PBE0-D3(BJ)//ωB97X-D3(BJ) gives the gas-phase ion-pair formation e⁻ + TaCl4(hfac) → TaCl3(hfac)⁺ + Cl⁻ + e⁻ (hfac: hexafluoroacetylacetonato) (remark: not checked against measurements) a thermochemical threshold at 0 K of 7.15 eV.

r²SCAN+rVV10//rev-vdW-DF2 predicts that the reaction Cu(acac)2* → Cu(acac)* + acac* on Al/Cu-terminated θ-CuAl2(101) (acac: acetylacetonate) (remark: this method puts whole depositions too far uphill) has a reaction energy E_rxn, non-interacting separate adsorbates of -0.52 eV.

ωB97X-D3(BJ) gives the activated complex in the gas-phase protolytic reaction between Nb(CH3)3Cl2 and HCOOH that yields Nb(HCOO)(CH3)2Cl2 and CH4 (on the singlet potential energy surface) a length of the developing hydrogen–carbon bond of 1.47 angstrom and a MBO(H···C) for the bond being formed of 0.34.

DFT-r2SCAN predicts that InGaZnO4 (R3m) with [Tl_Zn] = 7.7×10²⁰ cm⁻³ (6.25% of all Zn sites) (ordered uncharged dopants in a crystal with separate gallium and zinc layers, r2SCAN-optimized lattice of the undoped material, spin-orbit effects ignored) (remark: not checked against measurements; one dopant per cell can't show mixed charge states) has a n/ND of 1.

r²SCAN with a full core hole gives an O atom (neighbours Ga at 1.83 Å (which has 5 O), Zn at 1.96 Å (4 O), Zn at 1.98 Å (4 O)) in amorphous Ga-Zn-O with Ga:Zn = 1:1 (quenched structure 3, no defects, broadening of 1 eV, energy axis shifted so the ZnO peak matches experiment) (remark: not checked against measurements; a learned potential made the glass) an O K-edge absorption intensity at the top of peak 1 of 3 (as a cross section) of 0.85 Mb, an oxygen K-edge photoabsorption cross section at peak 2 of 3 of 1.11 Mb and a peak absorption cross section σ_peak at the oxygen K edge (3rd peak out of 3) of 0.36 Mb.

DFT-r2SCAN gives interstitial H near the interface of amorphous La2O3 on amorphous SiO2 (3.1 Å into the amorphous La2O3 from interface 1, bonded to 1 La + 1 O at charge +1, bonded to 3 La at charge -1) (remark: one site in one model; a metastable level in HSE06; the H stays a proton, with its electrons on the stack's own atoms; the same calculation in HSE06 missed its lab check) a +1/0 trap level above the valence band edge of amorphous La2O3 of 3.30 eV and a 0/-1 trap level above the valence band edge of amorphous La2O3 of 1.84 eV.

RPBE//r²SCAN+rVV10 predicts that 4H-SiC(0001):H (one H per top Si atom) following adsorption of 3.1 HCl per square nanometre (0.98 nm² slab cell) (remark: a rebuilt layer, which a real surface needn't reach; on the hexagonally stacked one of this polytype's two terraces; r2SCAN+rVV10 missed its lab check on level shifts) has a change in vacuum level on surface modification, aligned to the potential in the slab interior of 0.07 eV.

BEEF-vdW on rev-vdW-DF2 geometries predicts that an ordered monolayer of the amine C8H19N (R-NH2 → RNH2*, R = octyl) on bare rutile SnO2(110) (2.33 molecules per nm², 1 per cell) (remark: not checked against measurements; sensitive to the slab's thickness) has a per-molecule reaction energy ΔEr (from the uncoated surface and gaseous reactant, ΔEr < 0 favorable) of -2.03 eV.

DD-PBE0 on HSE06 geometries predicts that a vanadium-for-In substitution in bixbyite indium sesquioxide (space group Ia-3, cubic) (charge +1, spin 1/2, on the In site with 6 O at a mean 2.19 Å, about C2 symmetry, nucleus: In with 6 O at 2.11 to 2.26 Å, 3.83 Å from the atom with the most spin, mean of 2 alike) has a quadrupolar coupling constant CQ of ¹¹⁵In of -153 MHz and a net spin within the atom's Voronoi cell of 0.001 electrons.

DFT-r2SCAN gives V_Si near the Si3N4/Si(001) interface (distance to interface 1: 9.3 Å, within Si, site coordination: 4 Si, Fermi level: Si VBM, reference phase: Si) (remark: one site in one model; a nearby site is lower; a lower state of another sort isn't counted; not checked against measurements) a defect formation energy in charge state 0 of 3.94 eV.

harmonic transition-state theory on RPBE//rev-vdW-DF2 predicts that the elementary step Si3H8(ads) → SiH3SiHSiH3(ads) + H(ads) on NiSi(111) terminated by both Ni and Si, at a 1-dimethylamino-2-propoxide precoverage of 1.9 nm⁻² (1.54 nm² cell, dmap: 1-dimethylamino-2-propoxide) (remark: an adsorbed state may be short-lived; it may split as it lands; the layer has a lower arrangement that the search missed; the reactant is unbound in this method, so this means little) has a log10 of the rate constant of the forward reaction in s⁻¹ at 200 °C of 5.0, a log10 of the rate constant of the forward reaction in s⁻¹ at 300 °C of 6.1 and a log10 of the rate constant of the forward reaction in s⁻¹ at 400 °C of 6.9.

rev-vdW-DF2 gives solid Fe(C5F5)(C5H5) (C5F5 has SMILES Fc1c(F)c(F)[c-](F)c1F) (molecular crystal, space group P21/m, Z = 2 in the primitive cell) a ⟨Fe–C⟩ of 2.024 angstrom, a closest intermolecular C···C contact of 3.35 angstrom, a shortest intermolecular F···H distance of 2.51 angstrom, a shortest intermolecular F···C distance of 3.12 angstrom and a shortest intermolecular Fe···F distance of 4.03 angstrom.

DD-PBE0 on HSE06 geometries predicts that a F-for-O substitution neighboring a Zr-for-Y substitution in bixbyite yttrium(III) oxide (charge +1, spin 1/2, on the Y site with 6 O at a mean 2.28 Å, about C1 symmetry, nucleus: O with 1 Zr at 2.06 Å and 3 Y at 2.27 to 2.33 Å, 2.06 Å from the atom with the most spin) has an isotropic ¹⁷O hyperfine constant A_iso of -11.5 MHz, an anisotropic part b of the ¹⁷O hyperfine interaction (A∥ = a_iso + 2b) of -6.00 MHz, a ¹⁷O NQCC of 1.16 MHz and a net spin within the atom's Voronoi cell of 0.073 electrons.

r²SCAN+rVV10 predicts that the band of the bend of CH bonded to two C and Co (mixed with the C-C stretch of CH bonded to two C and Co; the 4th highest in wavenumber of 6 such; 2 modes per cell) at the reacting site after the step CoCp(CO)2 → Co(C5H5)(CO)* + CO* on bare ruthenium (0001) substrate (1.0 nm² per periodic cell) (remark: not checked against measurements; the product may have lower forms) has an IIR per cell (E ⊥ surface) of 0.6 km/mol.

DFT-r2SCAN gives a Zn atom (neighbours O at 1.90, 1.98 and 2.04 Å; H at 1.72 Å; nearest metal Ga at 2.91 Å; 1.72 Å from the defect) at interstitial H (charge -1; as H on metal; nearest metals Zn at 1.7 Å, Zn at 1.7 Å, Ga at 2.5 Å, Ga at 3.1 Å and Ga at 3.3 Å) in amorphous Ga-Zn-O with Ga:Zn = 2:1 (remark: such values missed their lab check; a learned potential made the glass; usually not the lowest form at this charge; includes a lasting rearrangement of the glass) a QCC C_Q for Zn-67 of 13.6 MHz and an asymmetry ηQ of the quadrupole coupling tensor of 0.74.

PBEsol ΔSCF on r²SCAN+rVV10 geometries gives a surface As atom (bonded to 2 Ga, and to O of the adsorbate; 0.2 Å above the adsorbate-free surface's top heavy atom) beside adsorbed atomic O on pristine GaAs (110) facet (areal coverage of 0.74 per square nanometer) (remark: its lab check passed, but had no case like this; its calibration, in a metal, may not carry over; a bond of the surface opens) an As 3d5/2 core-level binding energy (CLBE, from the surface's pre-adsorption vacuum level, aligned to one measured peak) of 46.27 eV.

DFT-r2SCAN predicts that an O atom (bonded to 2 In and 1 Ga; 3.50 Å from the defect) at interstitial H (charge +1; as a hydroxyl; nearest metals Ga at 2.5 Å, Ga at 2.5 Å, Zn at 2.9 Å, In at 3.0 Å and In at 4.0 Å) in amorphous In-Ga-Zn oxide (In:Ga:Zn = 1:2:1) (remark: not checked against measurements; a learned potential made the glass; includes a lasting rearrangement of the glass; without the cell's charged background, about 0.2 eV higher per unit of positive charge; with the core hole its sign may differ) has an initial-state O 1s core-level binding energy shift relative to the O average in the defect-free film of -0.02 eV and a defect-induced initial-state shift in the O 1s binding energy of the same atom of -0.01 eV.

PBEsol on r²SCAN+rVV10 geometries predicts that a perovskite (SrZrO3)_8 cell with 1 O missing and Er occupying 2 of the Zr positions (Pm-symmetry configuration, lowest in energy of those found, stress σ = 0, pseudocubic directions with c ≥ b ≥ a) (remark: not checked against measurements) has an average a-axis dynamical effective charge of strontium of 2.50 e, a mean Born effective charge Z*bb of Sr of 2.44 e, an average Born effective charge of Sr along the c axis of 2.47 e, an average a-axis dynamical effective charge of zirconium of 5.90 e, a mean Born effective charge Z*bb of Zr of 5.69 e and an average Born effective charge of Zr along the c axis of 5.62 e.

HSE06-D3//r²SCAN+rVV10 predicts that GeH4 adsorbed on chlorinated rutile TiO2(110), with 2.6 terminal Cl and 2.6 bridging Cl per nm² (coverage 0.87 per nm², reacted: split into GeH2 (on Cl and O) and H2 (unbound), 2 Ge-H bonds opened and 1 H-H bond formed) (remark: not checked against measurements; depends on the slab's thickness; other products may be lower) has a reactive adsorption energy E_ads vs. gas-phase adsorbate (more negative = stronger binding) of -0.37 eV.

PBEsol on HSE06 geometries gives a Ge-for-Al substitution neighboring a vacancy on the N sublattice in wurtzite aluminium nitride (space group P63mc, hexagonal) (charge -1, spin 1/2, about Cs symmetry, nucleus: Ge with 3 N at 1.98 to 2.01 Å, part of the defect, 2.86 Å from the atom with the most spin) (remark: this charge is never the stable one; the isotropic part lacks core polarization) a ⁷³Ge Fermi contact hyperfine interaction of 27.3 MHz and a uniaxial part (A∥ − A_iso)/2 of the Ge-73 hyperfine tensor of -3.03 MHz.

transition-state theory on r²SCAN+rVV10 with PBEsol's prefactor gives a single W adatom on the Cu(111) surface whose outermost layer is one-quarter Cr (remark: not checked against measurements; the search for paths was incomplete; a saddle lies slightly off the traced path; functionals disagree on its spin; the added element's arrangement is assumed) a single-path hopping rate in the most favourable direction at 25 °C of 1.1e+09 s⁻¹, a single-path hopping rate in the most favourable direction at 100 °C of 4.9e+09 s⁻¹, a single-path hopping rate in the most favourable direction at 250 °C of 2.6e+10 s⁻¹ and a single-path hopping rate in the most favourable direction at 400 °C of 6.4e+10 s⁻¹.

DFT-r2SCAN predicts that the F-43m phase of GaSb with C-for-Sb substitution at 6.25% of the Sb positions (doping level 1.1×10²¹ cm⁻³) (periodically repeated neutral impurities, r2SCAN+rVV10 lattice of the pure host) (remark: the same calculation in HSE06 missed its lab check) has an effect of spin-orbit interaction on the optical effective mass m*_opt (pure host, rigid bands, equal hole count) of 29 %.

DFT-r2SCAN gives He in an interstitial position in WN (tungsten mononitride) (space group Pm-3m, cubic) (most favorable site, He coordination: 6 N, reference state: He(g)) (remark: not checked against measurements) a heat of solution without zero-point correction of 1.52 eV and a zero-point-corrected energy of solution ΔE_sol of 1.65 eV.

r²SCAN on HSE06 geometries predicts that an As-for-N substitution neighboring a Mn-for-Ga substitution in wurtzite gallium(III) nitride (space group P63mc, hexagonal) (charge +1, spin 3/2, about Cs symmetry, nucleus: Ga with 4 N at 1.94 to 1.98 Å, 3.29 Å from the atom with the most spin, mean of 2 alike) (remark: the isotropic part lacks core polarization; in a test radical the isotropic part was over 25% off the all-electron value) has an isotropic hyperfine parameter a(⁶⁹Ga) of 33.9 MHz and an axial hyperfine coupling constant b of ⁶⁹Ga (with A∥ = a + 2b) of 1.83 MHz.

DFT-r2SCAN predicts that an In atom (bonded to 6 O; 3.92 Å from the defect) at an O vacancy holding one H (charge +1; as H on metal; the missing O was bonded to 2 In and 2 Zn; nearest metals Zn at 1.9 Å, In at 2.2 Å, In at 2.3 Å, Zn at 2.7 Å and In at 3.8 Å) in amorphous In-Zn oxide (In:Zn = 5:1) (remark: such values missed their lab check, which had only other elements; a learned potential made the glass) has a quadrupole coupling constant C_Q of ¹¹⁵In of 160 MHz and an asymmetry ηQ of the quadrupole coupling tensor of 0.82.

DD-PBE0 gives interstitial O in amorphous In-Zn oxide (In:Zn = 1:3) (remark: a learned potential made the glass; not checked against measurements; it may sooner change its charge at most sites; a lower hop is often missed) a standard deviation over sites of the lowest single-hop barrier (charge 0, the O-O bond passes to another pair of O) of 0.24 eV.

DFT-HSE06 gives Ag in an interstitial position in wurtzite cadmium(II) selenide (chemical potentials referenced to the elemental phases) (remark: a lower state may be missing; not checked against measurements) a defect formation energy at mid-gap of 0.54 eV, a lowest-formation-energy charge state at midgap of 1 e and an energy of formation for net charge +1 with the electron chemical potential at the VBM of -0.25 eV.

DD-RSH-CAM gives a Sn-for-Al substitution in InAl3P4 (space group P-43m, cubic) (atomically ordered alloy) (remark: this method missed its lab check on levels) a FWHM at room temperature of the luminescence from hole capture by a centre of charge 0 of 0.26 eV.

r²SCAN-D4/SMD//B3LYP-D4 with no outer waters and a literature proton hydration energy predicts that [Cu(C2H3N3)2(H2O)3]²⁺(aq) ⇌ [Cu(C2H2N3)(C2H3N3)(H2O)3]⁺(aq) + H⁺(aq) (ligand, in any protonation state: 1,2,4-triazole) (remark: the same calculation in ωB97M-V/SMD missed its lab check; the method's mean absolute error on like measurements is 4.0 log units) has a −log Ka at 25 °C of 3.2.

RPBE gives fcc Al symmetric tilt Σ5 (210)/[001] GB with O solute (areal solute density 1/0.89 nm⁻²) (remark: only its sign in r2SCAN was checked against measurements) a Rice-Wang embrittlement energy per solute atom, signed negative for embrittlers and positive for cohesion enhancers, solute not redistributed after cleavage of -0.40 eV.

rev-vdW-DF2 on r²SCAN+rVV10 geometries predicts that one NH3 molecule in amorphous Si4O5N2 (at one cell's bottleneck, in a ring of 7 Si, 3 N and 4 O atoms, centred 1.95 Å from the nearest atom of the undisturbed glass, closest contact H to O 2.32 Å) (remark: not checked against measurements; a learned potential made the glass) has a percolation barrier for permeation through the glass, measured from the free gas of 0.66 eV and a bottleneck energy of the easiest diffusion path through the glass, relative to the most stable site of 2.49 eV.

RPBE on r²SCAN geometries gives Be in an interstitial position in TiC (titanium monocarbide) (space group Fm-3m, cubic) (remark: not checked against measurements) a Be defect formation energy (reference: elemental bulk Be) of 2.26 eV.